DFT results

Zr2MoRh (space group P4/mmm), Pb substituting for Mo, 1 in 8 by r2SCAN meta-GGA → lattice constant a 3.322 Å, lattice constant c 6.641 Å, mean distance from the doped site to its 8 nearest neighbours 2.979 Å, change in volume per atom 1.463 %
Ag$_{4}$TeO$_{5}$(001) surface (space group I4/m), d$_{slab}$ = 7.8 Å by DFT (PBEsol) → ionization potential 5.49 eV
Y$_{3}$Ir(100) surface (space group Pnma), d$_{slab}$ = 7.2 Å by HSE06 hybrid DFT → density of states within about 0.2 eV of the Fermi level 0.994 states/eV per atom
Zn3S2Te (space group P63mc), (10-10) surface, 3.4 Å film by HSE03+SOC (remark: doubtful: it includes the strain energy of another functional's geometry) → surface energy 0.41 J/m2
AuCu2GaTe4 (space group I-42m), neutral Ga interstitial, 32-atom cell by r2SCAN meta-GGA → largest shift of a host atom 0.240 Å
rhombohedral BaBiO$_{3}$(11-20) surface, d$_{slab}$ = 6.2 Å by r2SCAN+rVV10 → surface energy 0.87 J/m2
KNa2Au3As2 (space group R-3m) by HSE06 hybrid DFT → volume 24.5 Å³/atom
La$_{2}$NiSb (space group Pnma) by HSE12s → density of states within about 0.4 eV of the Fermi level 0.654 states/eV per atom
InSiTe3, neutral In-on-Si antisite in a sheet, 30-atom cell by DFT (PBEsol) → work function 5.18 eV
WMoS$_{2}$Te$_{2}$ (space group P2/m), nanosheet, 2-layer-thick film by HISS → electron affinity 4.88 eV
Sc$_{9}$ZrAl$_{2}$ (space group P4/mmm), neutral zirconium-on-scandium antisite defect (ZrSc) (site 3 of 4), supercell size: 24 atoms, reference: pure elements by HSE06 hybrid DFT (remark: doubtful: it includes the strain energy of another functional's geometry) → formation energy 0.07 eV
BaAgSb (space group P63/mmc), Ni substituting for Ag, 1 in 8 by r2SCAN meta-GGA → lattice constant a 4.801 Å, lattice constant c 9.453 Å, mean distance from the doped site to its 3 nearest neighbours 2.620 Å, change in volume per atom -1.211 %
TlSe-type InGaTe$_{2}$ (space group I4/mcm), copper at the gallium position (CuGa), 1-in-8 replacement by r2SCAN meta-GGA → substitution energy 1.39 eV
Fr$_{2}$WOCl$_{5}$(100) surface (space group I4mm), d$_{slab}$ = 7.1 Å by DFT (PBEsol) → surface energy 0.09 J/m2
Sc7Co2S2 (space group Imm2), (010) surface, 6.8 Å film by HSE06 hybrid DFT → density of states within about 0.2 eV of the Fermi level 0.815 states/eV per atom
MnFeAl2 (space group Fm-3m), neutral Fe-on-Al antisite, 32-atom cell by HISS → density of states within about 0.4 eV of the Fermi level 0.237 states/eV per atom, spin polarisation near the Fermi level -36.11 %, largest spin moment on one atom 3.879 μB